First-principles data

Formula	Symmetry	Case	Method	Result
GeSiN2O	P21	(100) surface, 19.2 Å film	PBE0@PBE	ionization energy 8.2 eV
Si3Ge2C3	Fmm2, orthorhombic	-	GFN1-xTB (tight binding)	atomic volume 14 Å3/atom